Calculated properties

rigid-ion Morse (force field) predicts that cubic BaZrO3 (Pm-3m) has a maximum phonon frequency at Γ (simulation cell) of 928.5 cm^-1.

HSE06 predicts that KAgZn3S4 (Cm, no. 8) has a maximum phonon frequency at Γ (simulation cell) of 346.1 cm^-1.

LDA predicts that KSeBiS (Cm, no. 8) has a maximum phonon frequency at Γ (simulation cell) of 331.8 cm^-1.

r2SCAN gives W4AlGa (Cmmm) a maximum phonon frequency at Γ (simulation cell) of 352.1 cm^-1 and a mixing enthalpy with respect to I4/mmm W2Al and I4/mmm W2Ga of 2.987 meV per atom.

r2SCAN predicts that MnTe (Cmc21) (+2.4% biaxial strain in the (100) plane) has a maximum phonon frequency at Γ (simulation cell) of 183.3 cm^-1, a maximum site-projected spin moment of 4.506 μB, a strain energy of 6.694 meV per atom and a mean in-plane stress σ_∥ (positive = tensile) of 1.439 GPa. Experimentally, unstrained MnTe (NiAs type, P63/mmc) has an ordered moment of 5 μB (for Mn).

GFN1-xTB (tight binding) predicts that ZrS2 (Fd-3m) has a maximum phonon frequency at Γ (simulation cell) of 305.3 cm^-1.

PET-MAD-S 1.6 (machine-learned potential) predicts that SnSi3 (Pmm2, no. 25) has a maximum phonon frequency at Γ (simulation cell) of 488.8 cm^-1.

PET-MAD-S 1.6 (machine-learned potential) gives AgPbCl3 (Pm) a maximum phonon frequency at Γ (simulation cell) of 228.0 cm^-1.

PBEsol predicts that AgBTeSe (I212121) has a maximum phonon frequency at Γ (simulation cell) of 565.7 cm^-1.

HSE06 gives RbLi2Bi (Pmmn) a maximum phonon frequency at Γ (simulation cell) of 379.5 cm^-1.

HSE06 gives MoO3 (Pbcm, no. 57) a maximum phonon frequency at Γ (simulation cell) of 1055 cm^-1.

PET-OMAD-S (machine-learned potential) predicts that SrSn4Se2S3 (Imm2) has a maximum phonon frequency at Γ (simulation cell) of 221.9 cm^-1.

PET-OMat-S (machine-learned potential) predicts that Cu3AsSe2S2 (Cmm2, no. 35) has a maximum phonon frequency at Γ (simulation cell) of 298.2 cm^-1 and a mixing enthalpy with respect to P-43m Cu3AsS4 and P-43m Cu3AsSe4 of 6.555 meV per atom.

r2SCAN gives K2PdH2 (I4/mmm, no. 139) a maximum phonon frequency at Γ (simulation cell) of 1673 cm^-1.

PBEsol predicts that Ag2BrCl (Cmmm, no. 65) has a maximum phonon frequency at Γ (simulation cell) of 205.6 cm^-1 and a mixing enthalpy with respect to P42/mnm AgCl and P42/mnm AgBr of 0.149 meV per atom.

PBEsol gives CaIn2Sb (C2/m, no. 12) (remark: doubtful: the k-mesh, or the interpolation on it, may be too coarse) a maximum phonon frequency at Γ (simulation cell) of 184.6 cm^-1.

r2SCAN predicts that SrHfO3 (C2/m, no. 12) has a maximum phonon frequency at Γ (simulation cell) of 661.3 cm^-1.

r2SCAN predicts that InAl2GaP3As (Amm2, no. 38) has a maximum phonon frequency at Γ (simulation cell) of 432.0 cm^-1 and a mixing enthalpy with respect to Amm2 InGa3P3As and Amm2 InAl3P3As of -1.565 meV per atom.

r2SCAN gives Ca2FeO3 (Immm) (remark: not the ground state) a maximum phonon frequency at Γ (simulation cell) of 516.6 cm^-1 and a maximum site-projected spin moment of 3.553 μB.

GFN1-xTB (tight binding) gives InGa2BAsP3 (Cm) a maximum phonon frequency at Γ (simulation cell) of 575.3 cm^-1 and a mixing enthalpy with respect to Cm InGa2BAs4 and Cm InGa2BP4 of -3.834 meV per atom.

r2SCAN predicts that SnSiGe3 (C2/m, no. 12) has a maximum phonon frequency at Γ (simulation cell) of 444.3 cm^-1 and a mixing enthalpy with respect to C2/m SnSi4 and C2/m SnGe4 of 0.669 meV per atom.

PET-OMat-S (machine-learned potential) predicts that CrHfAs2 (P-3m1) (-1% biaxial strain in the (0001) plane) has a maximum phonon frequency at Γ (simulation cell) of 237.1 cm^-1, a strain energy of 1.878 meV per atom and a mean in-plane stress σ_∥ (positive = tensile) of -1.393 GPa.

r2SCAN gives NbCoNiSi2 (F222) (remark: doubtful) a maximum phonon frequency at Γ (simulation cell) of 551.3 cm^-1 and a mixing enthalpy with respect to I4/mmm NbNi2Si2 and I4/mmm NbCo2Si2 of 4.943 meV per atom.

r²SCAN+D4 predicts that gahnite (ZnAl2O4) has a maximum phonon frequency at Γ (simulation cell) of 788.0 cm^-1.

PET-OMat-S (machine-learned potential) predicts that ZrZnAlIn (Pmmm) has a maximum phonon frequency at Γ (simulation cell) of 298.7 cm^-1 and a mixing enthalpy with respect to P4/mmm ZrZnAl2 and P4/mmm ZrZnIn2 of 27.63 meV per atom.

r2SCAN gives Sr4O2I3Br (Cm, no. 8) a maximum phonon frequency at Γ (simulation cell) of 456.3 cm^-1 and a mixing enthalpy with respect to Ibam Sr2OI2 and Ibam Sr2OBr2 of 7.384 meV per atom.

PET-OMat-S (machine-learned potential) predicts that Cu2FeGeSe4 (I-42m, no. 121) has a maximum phonon frequency at Γ (simulation cell) of 244.5 cm^-1.

rVV10 predicts that WSeTe (Cm) has a maximum phonon frequency at Γ (simulation cell) of 265.7 cm^-1.

PBEsol gives Mn3Si (P4/mmm) (remark: doubtful: the cells may differ in a second way, such as a distortion that only some of them made, so their differences needn't come from the stated change) a maximum phonon frequency at Γ (simulation cell) of 396.5 cm^-1.

SOGGA11 gives Pb2Sn2SeSTe2 (Pm) a maximum phonon frequency at Γ (simulation cell) of 166.7 cm^-1 and a mixing enthalpy with respect to P21/m PbSnSTe and P21/m PbSnSeTe of 3.047 meV per atom.

MACE-MPA-0 (machine-learned potential) gives In3AsN2 (Cmc21, no. 36) a maximum phonon frequency at Γ (simulation cell) of 491.1 cm^-1 and a mixing enthalpy with respect to P63mc InN and P63mc InAs of 74.43 meV per atom.

PBEsol predicts that tetragonal WO3 (P4/ncc, no. 130) (-2% isotropic strain within the (001) plane) has a maximum phonon frequency at Γ (simulation cell) of 1062 cm^-1, a strain energy of 5.194 meV per atom and a mean in-plane stress σ_∥ (positive = tensile) of -3.353 GPa.